DFT results

CaCu7O12 in Im-3, no. 204, neutral O vacancy defect, 40-atom cell, from the pure elements
functional: hybrid DFT (HSE06)
remark: doubtful: it includes the strain energy of another functional's geometry
formation energy: -0.22 eV

SrAg3Ga9 in P-1, neutral Ga vacancy (site 5 of 5), 26-atom cell, from the pure elements
functional: SevenNet-l3i5 (machine-learned potential)
formation energy: 0.01 eV